Simulation summary

| formula | space group | functional | remark | theoretical E$_{gap}$ [eV] | lab value |
|---|---|---|---|---|---|
| Mg$_6$Se$_5$S | C2/m, #12 | TASK | - | 4.12 | - |
| tungsten pentoxide | Cmmm, #65 | r²SCANh | - | 0.00 | - |
| SrSn$_3$Se$_4$ | Cmmm, #65 | HSE06 | without spin-orbit coupling | 0.13 | - |
| silicon monotelluride | Cmc2$_1$, #36 | HSE06 | - | 0.97 | SiTe (amorphous): optical gap 1.24 eV (mobility edge to mobility edge transition, pump-probe reflectivity) |
| Ba$_3$Lu$_2$O$_6$ | Cmce, #64 | HSE06 | - | 3.91 | - |
| SrPrCoO$_4$ | I4mm, #107 | r²SCAN+U | 4f levels left out | 1.55 | - |
| orthorhombic distrontium germanide | - | HSE06 | - | 0.76 | - |
| Ga$_2$GeTe | I$\bar{4}$2d, #122 | HSE06 | - | 1.03 | - |
| Li2HfP2 | P-3m1 | HSE06 | - | 0.13 | - |
| P$_4$Se$_5$ | P2$_1$, #4 | DD-RSH-CAM with spin-orbit coupling | - | 2.62 | - |
| Hg$_2$Cd$_2$ZnSe$_5$ | C2, #5 | HSEsol | - | 0.84 | - |
| MgZnSeS | P3m1, #156 | HSE06 | - | 3.13 | - |
| TlSc(SO$_4$)$_2$ | P$\bar{3}$m1, #164 | HSE06 | - | 6.02 | - |
| Ba2HfO4 | I4/mmm | r²SCAN0 | - | 5.82 | - |
| LuAM | P2$_1$/c, #14 | r²SCAN0 | - | 6.91 | - |
| CdTeI | C2/m, #12 | HSE06 | - | 1.82 | - |
| Sr$_3$Ge$_2$P$_4$ | P2$_1$/c, #14 | HSE06 | - | 1.50 | - |
| BaHgO2 | R-3m | HSE06 | - | 3.99 | - |
| GdRhTe | F-43m | HSE06 | - | 0.79 | - |
| irarsite (IrAsS) | P2$_1$3, #198 | HSE06 | - | 2.43 | - |
| PbSn(BO$_3$)$_2$ | R$\bar{3}$, #148 | HSE06 | - | 5.00 | - |
| hafnium germanate | I4$_1$/amd, #141 | r2SCAN | - | 5.06 | - |
| wurtzite-derived Mg2SbN3 | Cmc21 | HSE06 | - | 2.70 | - |
| Mg2CdSe3 | Cc | HSEsol | - | 2.79 | - |
| BiGeTe$_3$ | P$\bar{3}$1m, #162 | r²SCAN+D4 | - | 0.59 | - |
| Ag$_2$HgSiSe$_4$ | I$\bar{4}$, #82 | an optimally tuned hybrid with spin-orbit coupling | - | 1.58 | - |
| YAl$_3$O$_6$ | C2/c, #15 | r2SCAN | - | 5.25 | - |
| AgCdAlTe$_3$ | C222$_1$, #20 | HSE06 | - | 1.81 | - |
| sulvanite copper niobium sulfide | - | DD-RSH-CAM with spin-orbit coupling | - | 3.21 | - |
| β-strontium orthosilicate | P2$_1$/c, #14 | DD-RSH-CAM with spin-orbit coupling | - | 8.31 | - |
| Li$_2$SnSe$_3$ | Cc, #9 | HSE06 | - | 2.17 | - |
| MgGeTeO6 | P312 | HSE06 | - | 4.86 | - |